compound	system	functional	remark	shortest adsorbate-to-substrate Ta–Al bond distance [Å]	shortest Ta(adsorbate)–Ta(surface) bond length [Å]	d(Ta–Br) in the adsorbate [Å]
TaBr/Al-terminated Al3Ta(110) with an C precoverage of 9.3 nm⁻²	1.4 nm² cell	rev-vdW-DF2	the surface itself rearranges; an adsorbed state may be short-lived; the layer has a lower arrangement that the search missed; the search may have missed a lower arrangement of the layer; may include a further rebuilding of the surface	2.89	2.94	2.50